DFT results

With PBEsol+DMFT, we obtain for a neutral Ge vacancy in Co3GaGe2 [P6/mmm] (36-atom cell) a largest lasting moment of a d shell in the paramagnet of 0.569 μB and a largest instantaneous moment of a d shell of 1.488 μB. With HSE06 hybrid DFT, we obtain for a (11-20)-oriented surface of Mn4AlC2As [P-6m2, no. 187] (5.8-Å-thick slab) (remark: doubtful) a work function of 4.34 eV. With PET-MAD-S 1.6 (machine-learned potential), we obtain for a neutral tantalum monovacancy in Hf2TaS2Se4 [P3m1, no. 156] (relative to the pure elements, supercell of 36 atoms) (remark: doubtful: it includes the strain energy of another functional's geometry) a defect formation energy of 3.52 eV. Calculations on a (11-20)-oriented surface of CrIr [P-6m2, no. 187] (6.6-Å-thick slab) with r2SCAN meta-GGA (remark: doubtful: the cells may be in different spin or electronic states, so their differences needn't come from the stated change) yield a work function of 4.65 eV. Calculations on OsAl2 [I4/mmm, no. 139] with DFT (PBEsol) yield a volume of 13.8 Å³ per atom. With r2SCAN meta-GGA, we obtain for a (010)-oriented surface of ScTa2Ru [Immm, no. 71] (4.5-Å-thick slab) a surface energy of 2.07 J/m². Calculations on L10 AuCu with OFR2 yield a density of states within about 0.4 eV of the Fermi level of 0.296 states/eV per atom. Calculations on a (11-20)-oriented surface of Mo2Ru3Ni [P3m1, no. 156] (4.1-Å-thick slab) with PET-OMat-S (machine-learned potential) yield a surface energy of 2.53 J/m². Calculations on a neutral tellurium monovacancy (site 4 of 5) in Cd7S2Te5 [R3m, no. 160] (42-atom simulation cell) with HSE06 hybrid DFT yield a calculated widest gap near the Fermi level of 0.921 eV and a calculated gap between filled and empty levels of 0.921 eV. With DFT (PBEsol), we obtain for a manganese substitutional on chromium (site 1 of 2) in TiCrN2 [P-3m1, no. 164] (1 in every 12 substituted) (remark: not the ground state) a substitution energy of 0.32 eV. Calculations on SrHOBr [C2/m, no. 12] with DFT (PBEsol) yield a volume of 20.1 Å³ per atom. Calculations on ordered HfPtSe2.5Te1.5 [Pm, no. 6] with DFT-LDA yield a density of states within about 0.4 eV of the Fermi level of 0.262 states/eV per atom.